Computed values

With HSE06 ΔSCF on r2SCAN geometries, we obtain for C on N's site next to Mg on Si's site in beta-Si3N4 [P63/m] (charge -1, on the N site with 3 Si at 1.73 Å, atom: C with 1 N at 1.67 Å, 2 Si at 1.82 to 1.83 Å and 1 Mg at 2.10 Å, part of the defect) (remark: such values missed their lab check) a C 1s core-level binding energy shift relative to substitutional C on the Si site in charge state 0 of -6.86 eV.
Calculations on a C atom (in a molecule with no bond to the surface; bonded to 3 H and N; one of 6 alike) of intact adsorbed HfCp(NMe2)3 on amorphous SiO2 bearing 4.1 OH groups per square nanometer (at a coverage of 0.69/nm²) with r2SCAN ΔSCF on r2SCAN+rVV10 geometries (remark: not checked against measurements; one small patch, and a learned potential made the glass; the surface is metastable, as it has a lower form; at best metastable, as a reacted form is lower) yield a C 1s BE shift with respect to C attached to 3 H and one N in the free CpHf(NMe2)3 molecule of 0.15 eV, an initial-state contribution to ΔEB(C 1s), referenced to the C site with one N and 3 H neighbors in Hf(C5H5)(NMe2)3(g) of 0.85 eV and a final-state term of ΔEB(C 1s) relative to C bonded to 3 H and N in gaseous Hf(C5H5)(NMe2)3 of -0.70 eV.
With PBEsol ΔSCF on r2SCAN+rVV10 geometries, we obtain for a C atom (in C13H17HfO; bonded to 3 H and O) of reacted Hf(MeCp)2Me(OMe) (split into C13H17HfO (on Ru) and CH3 (on Ru)) on pristine ruthenium (0001) substrate (at a coverage of 0.63/nm²) (remark: not checked against measurements; other products may be lower) a core-level C 1s binding-energy shift (relative to C bonded to 3 H and O in gaseous Hf(MeCp)2Me(OMe), after adding the adsorbate-free surface's work function) of -0.49 eV.
With PBEsol ΔSCF on r2SCAN+rVV10 geometries, we obtain for a C atom (in C6H16HfN2; bonded to 3 H and C; one of 2 alike) of the adsorbed product of the step O-H* + O-Hf(NEtMe)3* → (O)2Hf(NEtMe)2* + HNEtMe (earlier: Hf(NEtMe)4 binds at O-H and loses NEtMe as HNEtMe) on Si(100)-(2×1), with one OH and one H on each dimer, and every OH on the same side of the row (coverage 0.85 per nm²) (remark: not checked against measurements; the product may have lower forms) a C 1s core-level shift (CLS) relative to the C atom with 3 H and one C as nearest neighbors in the free Hf(NEtMe)4 molecule of -0.72 eV.
Calculations on a C atom (in C5H9O2; bonded to 2 O and C) of reacted tBuCOOH (split into C5H9O2 (on Hf) and H (on O)) on amorphous HfO2 bearing 6.7 OH groups per square nanometer (at a coverage of 0.84/nm²) with HSE06 ΔSCF on r2SCAN+rVV10 geometries (remark: not checked against measurements; one small patch, and a learned potential made the glass; other products may be lower; less sure, as electrons probably drifted into a level that the hole pulls down) yield a core-level C 1s binding-energy shift (relative to C bonded to 2 O and C in gaseous tBuCOOH) of -1.73 eV.
Calculations on a C atom (in C4H10Ga; bonded to 2 H, C and Ga) of reacted GaEt3 (split into C4H10Ga (on Mo) and C2H5 (on Mo)) on pristine molybdenum (110) substrate (at a coverage of 0.89/nm²) with RPBE ΔSCF on r2SCAN+rVV10 geometries (remark: not checked against measurements; other products may be lower) yield a core-level C 1s binding-energy shift (relative to C bonded to 2 H, C and Ga in gaseous GaEt3, after adding the adsorbate-free surface's work function) of -1.21 eV.
With r2SCAN ΔSCF on r2SCAN+rVV10 geometries, we obtain for a C atom (bonded to 3 H and C) of intact adsorbed EtOH on (2×2) phase of fcc-site O on Ir(111) at 1/4 ML coverage (at a coverage of 0.98/nm²) (remark: not checked against measurements) a core-level C 1s binding-energy shift (relative to C bonded to 3 H and C in gaseous EtOH, after adding the adsorbate-free surface's work function) of -0.65 eV, an initial-state part of the C 1s shift (relative to C bonded to 3 H and C in gaseous EtOH, after adding the adsorbate-free surface's work function) of 1.23 eV and a final-state (screening) part of the C 1s shift (relative to C bonded to 3 H and C in gaseous EtOH, after adding the adsorbate-free surface's work function) of -1.88 eV.
With r2SCAN ΔSCF on r2SCAN+rVV10 geometries, we obtain for a C atom (in C4HF5, which has no bond to the surface; bonded to 2 F and C; one of 2 alike) of reacted hexafluorobutadiene (split into C4HF5 (with H from the slab, with no bond to the surface) and HF (with H from the slab, with no bond to the surface)) on O-terminated TiN(111) (1 ML of O on the sites of the next N layer, with H on one third of the O atoms) (at a coverage of 1.08/nm²) (remark: not checked against measurements; an idealized termination; other products may be lower; a charge-transfer final state, so the main line may lie higher) a chemical shift of the carbon 1s binding energy relative to C with 2 F and one C as neighbours in C4F6 vapour after adding the work function of the surface without adsorbate of -3.99 eV and a screening contribution to the C 1s binding energy shift with respect to C bound to 2 F and C in gaseous C4F6 (adsorbate-free surface work function added) of -1.65 eV.